Simulation summary

[rev-vdW-DF2] hydroxylated monoclinic HfO2 (-111) carrying terminal OH at 2.3 nm⁻² and bridging OH at 2.3 nm⁻², ordered monolayer of the silanetriol C12H28O3Si (O-H* + R-Si(OH)3 → O-Si(OH)2R* + H2O, R = dodecyl), 2.29 × 10¹⁴ molecules/cm², 1 per cell (remark: the silanes aren't cross-linked; protons moved, so the layer isn't quite the equation's product; includes a rearrangement of the surface): total number of gauche linkages in the tails = 0 per cell, ⟨N_bonds⟩ (molecule–surface) = 2 per molecule, Si(molecule)–O(surface) bond length = 1.64 Å, O(molecule)–Hf(surface) bond length = 2.16 Å
[HSE06 on r²SCAN geometries] amorphous Ga-Zn mixed oxide with a molar Ga-to-Zn ratio of 1:1, Zn atom (neighbours O at 1.95, 1.99, 2.11 and 2.26 Å; nearest metal Ga at 3.04 Å; 3.37 Å from the defect) at an O vacancy (charge +2; the missing O was bonded to 2 Ga and 2 Zn; nearest metals Ga at 1.8 Å, Ga at 2.0 Å, Zn at 2.1 Å, Zn at 2.6 Å and Zn at 3.4 Å) (remark: such values missed their lab check; a learned potential made the glass; the sign means little, as η is near 1): C_Q (e²qQ/h) of ⁶⁷Zn = -29.7 MHz, quadrupole asymmetry parameter η = 0.93
[ωB97X-D3(BJ)] saddle point for the gas-phase GeCl(OCH3)3 + CH3OH → Ge(OCH3)4 + HCl protonolysis reaction, singlet PES: interatomic distance R(H-Cl) of the incipient bond = 1.71 Å, Mayer bond order of the incipient H···Cl bond = 0.37
[r²SCAN+rVV10] wurtzite GaN with Lu on 33.3% of the cation sites, (0001) film at -1% biaxial strain, one quasi-random Ga32Lu16N48 cell: mean interatomic distance from Ga to its bonded neighbors = 1.961 Å